At the r²SCAN+SOC level, S substituting for Te in Be3ZnTe4 in P-43m (1 in 32) (remark: doubtful: it includes the strain energy of another functional's geometry) shows a ΔE_sub of -0.84 eV.

At the r2SCAN level, substitutional Cu on the Ti site in L12 TiPt₃ (1 in 8) shows a cell parameter a of 3.912 Å, a mean distance between the dopant and its 12 nearest neighbours of 2.784 Å and a volumetric strain based on volume per atom of -0.710 %.

At the SOGGA level, the (11-20) surface plane of Mg₂Y₃In in P-3m1 (10.6 Å film) shows a surface formation energy of 1.15 J/m².

According to PBEsol, the (11-20) surface of ScTe in P63/mmc (6.1 Å film) has a surface formation energy of 0.82 J/m².

According to HSE06, ZrFe₄Si₂ in P4₂/mnm has a net magnetization of 1.54 μB per atom.

At the r²SCAN+D3(BJ)+SOC level, Y₆As₂Sb₃Bi in P-1 shows a near-Fermi-level density of states (DOS, window half-width ≈ 0.4 eV) of 0.129 states/eV per atom.

According to r²SCAN+rVV10, Cr substituting for Zn in ilmenite-type ZnGeO3 in R-3 (1 in 8) has a computed highest occupied to lowest unoccupied eigenvalue gap of 0.000 eV.

According to r2SCAN, the (11-20) surface plane of Zr₄ZnInC₂ in P-6m2 (5.0 Å film) has a near-Fermi-level density of states (DOS, window half-width ≈ 0.2 eV) of 0.789 states/eV per atom.

At the r2SCAN level, Nb₂MoRu in P4/mmm shows a near-Fermi-level density of states (DOS, window half-width ≈ 0.4 eV) of 0.486 states/eV per atom.

According to optB88-vdW, TiRhCuSn in F-43m (remark: doubtful: the gap is so narrow that the bands may be crossed or inverted) has a computed band gap Eg of 0.06 eV.

According to LDA, substitutional P on the B site in magnesium boronitride in P4/mmm (1 in 8) has a maximum local spin moment of 0.000 Bohr magnetons.

At the SG4 level, substitutional Te on the Se site in Co₂AuSe₄ in I4₁/amd (1 in 16) (remark: doubtful: it includes the strain energy of another functional's geometry) shows a ΔE_sub of 0.26 eV.